Computed values

According to r2SCAN, AgSO3F (silver fluorosulfate) (P21) (remark: signs depend on the cell's orientation) has a piezoelectric stress coefficient (e14) of 0.02 C/m², a piezoelectric stress coefficient (e16) of 0.04 C/m², a piezoelectric stress coefficient (e21) of 0.04 C/m², a piezoelectric stress coefficient (e22) of 0.03 C/m², a piezoelectric stress coefficient (e23) of -0.05 C/m² and a piezoelectric stress coefficient (e25) of 0.01 C/m².
According to r2SCAN and HSE06, AgTiMoO6 (P1) (remark: signs depend on the cell's orientation) has a piezoelectric stress coefficient (e21) of -0.08 C/m², a piezoelectric stress coefficient (e22) of 0.33 C/m², a piezoelectric stress coefficient (e23) of -0.32 C/m², a piezoelectric stress coefficient (e24) of 0.09 C/m², a piezoelectric stress coefficient (e25) of -0.18 C/m² and a piezoelectric stress coefficient (e26) of -0.14 C/m².
According to r2SCAN+U and HSE06, MnFeV4O12 (C2) (remark: signs depend on the cell's orientation) has a piezoelectric stress coefficient (e34) of -0.07 C/m² and a piezoelectric stress coefficient (e36) of 0.12 C/m².
According to r2SCAN, BiCa2SbO6 (R3) (remark: signs depend on the cell's orientation) has a piezoelectric stress coefficient (e11) of 0.07 C/m², a piezoelectric stress coefficient (e14) of 0.22 C/m², a piezoelectric stress coefficient (e15) of 0.79 C/m², a piezoelectric stress coefficient (e22) of 0.08 C/m², a piezoelectric stress coefficient (e31) of 0.23 C/m² and a piezoelectric stress coefficient (e33) of 2.36 C/m².
According to r2SCAN+rVV10 and r2SCAN, HgZnSe2 (Cm) (remark: signs depend on the cell's orientation) has a piezoelectric stress coefficient (e11) of 0.30 C/m², a piezoelectric stress coefficient (e12) of -0.14 C/m², a piezoelectric stress coefficient (e13) of -0.18 C/m², a piezoelectric stress coefficient (e15) of 0.13 C/m², a piezoelectric stress coefficient (e24) of -0.26 C/m² and a piezoelectric stress coefficient (e26) of -0.13 C/m².
According to r2SCAN+U and HSE06, ZnMnWO6 (zinc manganese tungsten oxide) (P42nm) (remark: signs depend on the cell's orientation) has a piezoelectric stress coefficient (e15) of 0.63 C/m², a piezoelectric stress coefficient (e31) of 0.65 C/m² and a piezoelectric stress coefficient (e33) of 0.35 C/m².
According to r2SCAN, Zr3O3N2 (Cm) (remark: signs depend on the cell's orientation) has a piezoelectric stress coefficient (e31) of -0.14 C/m², a piezoelectric stress coefficient (e32) of -0.23 C/m², a piezoelectric stress coefficient (e33) of -0.39 C/m² and a piezoelectric stress coefficient (e35) of -0.18 C/m².
According to r2SCAN, Ge7Si9 (Pm) (remark: signs depend on the cell's orientation) has a piezoelectric stress coefficient (e11) of 0.00 C/m², a piezoelectric stress coefficient (e12) of 0.00 C/m², a piezoelectric stress coefficient (e13) of 0.00 C/m², a piezoelectric stress coefficient (e15) of 0.00 C/m², a piezoelectric stress coefficient (e24) of 0.00 C/m² and a piezoelectric stress coefficient (e26) of 0.00 C/m².